Computed values

- Ag4WO4 (I4/mmm): HSE06@PBE computed smallest direct gap 1.185 eV
- NaGe3P3 (Pmc21), neutral vacancy on the P sublattice (site 3 of 3), 28-atom supercell, elemental reference states: DFT (PBE) (remark: doubtful: the cell, or its vacuum, may be too small for this result) formation energy 1.84 eV